CoH$_6$La in R$\bar{3}$m
functional: PBEsol+DMFT
computed band-gap energy: 1.5 eV